Computed values

When a neutral Pd vacancy in Mg3YPd4 [P4/mmm] (32-atom cell) is calculated with DFT (r2SCAN), the mean radial displacement of the defect's first coordination shell (positive outward) is 0.004 Å and the max. displacement of host atoms is 0.081 Å.

We ran DFT (r2SCAN) on neutral antisite Al on the Ga sublattice (site 2 of 3) in InGa3Al3Sb7 [Imm2, no. 44] (28-atom host supercell) and found that its mean radial displacement of the defect's first coordination shell (positive outward) is 0.009 Å and its max. displacement of host atoms is 0.012 Å.

When the neutral Se vacancy (next to 3 Hf) in HfTaS2Se2 [P3m1, no. 156] (24-atom host supercell) is calculated with r2SCAN+D3(BJ), the mean radial displacement of the defect's first coordination shell (positive outward) is -0.015 Å and the max. displacement of host atoms is 0.038 Å.

When neutral antisite Hf on the Ir sublattice in ScHfIrPd [F-43m, no. 216] (32-atom host supercell) is calculated with DFT (r2SCAN), the mean radial displacement of the defect's first coordination shell (positive outward) is 0.082 Å and the max. displacement of host atoms is 0.100 Å.